Simulation summary

* WTeMo2O12 (space group Cm), -0.5% isotropic strain within the (001) plane: optB88-vdW (remark: doubtful: the gap is so narrow that the bands may be inverted) direction-averaged hole mass mh (harmonic mean) 1.707 mₑ
* CuHg3 (space group Fm-3m): PBEsol density ρ 14.31 g/cm^3, mean nearest-neighbour distance 2.927 Å, lattice parameter along the a axis 6.759 Å, min. NN distance for Hg 2.927 Å
* ZrTiN2 (zirconium titanium nitride) (space group P4/mmm), +1% strain along [001], no Poisson relaxation: r2SCAN density of states within about 0.2 eV of the Fermi energy 0.420 states/eV per atom
* PtPdSi2 (platinum palladium silicide) (space group Pmn21), -3% [010] uniaxial strain: r2SCAN lattice parameter along the a axis 3.597 Å, cell length b 5.416 Å, lattice parameter c 6.063 Å, density ρ 10.06 g/cm^3, mean nearest-neighbour distance 2.410 Å, d_min(Si–first shell) 2.399 Å